Simulation summary

Crystal	Symmetry	Case	Functional	Remark	Result
fluorite-type CoSi₂	Fm3̄m	palladium dopant on a cobalt site	r²SCAN	not checked against measurements	isotropic principal value of the elastic dipole (positive if it expands the crystal) 10.2 eV
C	Fd-3m	Sn on C's site, in its lowest form at each charge	HSE	-	isotropic principal value of the elastic dipole (positive if it expands the crystal) (charge 0) 48.5 eV
periclase (MgO)	-	interstitial aluminum, in the lowest form on its migration path	HSE	not checked against measurements	isotropic principal value of the elastic dipole (positive if it expands the crystal) (charge +3, Fermi level at the valence band top) 28.6 eV
Mo	Im-3m	Pd on Mo's site	r²SCAN	the same calculation in PBEsol missed its lab check	isotropic principal value of the elastic dipole (positive if it expands the crystal) -1.2 eV
zinc-blende ZnS	F-43m	interstitial F, in the lowest form on its migration path	r²SCAN	not checked against measurements	isotropic principal value of the elastic dipole (positive if it expands the crystal) (charge -1, Fermi level at the valence band top) 3.4 eV
face-centered cubic Co	-	substitutional zinc dopant	RPBE	this method missed its lab check	isotropic principal value of the elastic dipole (positive if it expands the crystal) 2.9 eV
3C-SiC	-	silicon self-interstitial, in its lowest form at each charge	HSE	not checked against measurements	isotropic principal value of the elastic dipole (positive if it expands the crystal) (charge +4, Fermi level at the valence band top) 13.7 eV
face-centered cubic Ag	-	substitutional sulfur dopant	GGA-PBEsol	this method missed its lab check	isotropic principal value of the elastic dipole (positive if it expands the crystal) 0.7 eV
fcc Pt	-	substitutional iron dopant	RPBE	the same calculation in PBEsol missed its lab check	isotropic principal value of the elastic dipole (positive if it expands the crystal) -3.6 eV
rock-salt TiN	Fm3̄m	niobium dopant on a titanium site	GGA-PBEsol	not checked against measurements	isotropic principal value of the elastic dipole (positive if it expands the crystal) 5.1 eV
B2 NiAl	-	tungsten dopant on an aluminum site	RPBE	not checked against measurements	isotropic principal value of the elastic dipole (positive if it expands the crystal) 4.4 eV
CaF2-type NiSi₂	-	boron dopant on a silicon site	r²SCAN	not checked against measurements	isotropic principal value of the elastic dipole (positive if it expands the crystal) -8.4 eV
rock-salt ZrN	Fm-3m	Ir on Zr's site	GGA-PBEsol	not checked against measurements	isotropic principal value of the elastic dipole (positive if it expands the crystal) -5.1 eV
rock-salt TaC	-	silicon dopant on a tantalum site	GGA-PBEsol	not checked against measurements	isotropic principal value of the elastic dipole (positive if it expands the crystal) -7.1 eV
face-centered cubic Ir	-	substitutional cobalt dopant	RPBE	the same calculation in PBEsol missed its lab check	isotropic principal value of the elastic dipole (positive if it expands the crystal) -5.7 eV
zinc-blende SiGe	F-43m	Cd on Si's site, an ordered alloy, in its lowest form at each charge	DD-r2SCAN	not checked against measurements	isotropic principal value of the elastic dipole (positive if it expands the crystal) (charge -2, Fermi level at the valence band top) 6.3 eV